First-principles data

- BeHg$_{5}$S$_{4}$Te$_{2}$ in P3m1, no. 156, on the lattice of BeCd5S4Te2: TASK calculated band gap 0.00 eV
- LaNi3PtGa6 in Amm2: PBEsol+DMFT calculated band gap 0.00 eV